[DFT (PBEsol)] TiSi [Cmcm], (010) facet, 18.6 Å thick film: work function = 3.56 eV
[DFT (PBEsol)] AuCuSn2 [P-3m1], (10-10) facet, 7.3 Å thick film: work function = 4.29 eV
[hybrid DFT (HSE06)] LuIrAl [P-62m], (10-10) surface, 6.0 Å film: work function = 3.53 eV
[DFT (r2SCAN)] SrAu5Zn, (100) film, about 11 Å thick: work function = 4.53 eV
[r2SCAN+SOC] TiBi2 [Fddd], (100) facet, 5.7 Å thick film: work function = 4.27 eV
[DFT (PBEsol)] double perovskite La2NiPtO6, (010) facet, 8.5 Å thick film (remark: doubtful): work function = 4.99 eV
[hybrid DFT (HSE06)] BaPdAs [P-6m2], (11-20) facet, 6.5 Å thick film: work function = 2.91 eV
[DFT (r2SCAN)] Mo4Rh5Zn [P4/mmm], (101) facet, 10.8 Å thick film: work function = 4.19 eV
[hybrid DFT (HSE06)] Ca2Cu2Ga, (100) film, about 8 Å thick, with Mg for the outermost Ca: work function = 4.16 eV
[optPBE-vdW] VSe2, neutral vanadium antisite on the Se site in a sheet, supercell of 36 atoms (remark: doubtful): work function = 5.43 eV
[DFT (r2SCAN)] GdPdAl, (10-10) thin film, ~12 Å thick, outermost Gd replaced by Sc: work function = 3.40 eV
[r2SCAN+D3(BJ)] Au2AgAl [P4/mmm], (110) facet, 8.7 Å thick film: work function = 4.64 eV
[DFT (r2SCAN)] LaNiGe2 [Cmcm], (001) surface, 8.4 Å film: work function = 3.85 eV
[DFT (PBEsol)] Fe7Ni2 [P-3m1], (0001) facet, 21.9 Å thick film: work function = 4.07 eV
[r2SCAN+rVV10] La6Ag2Zn [P-3m1], (10-10) facet, 14.1 Å thick film: work function = 2.85 eV
[TM] Ba2Ag [P-3m1], (10-10) facet, 4.1 Å thick film: work function = 2.39 eV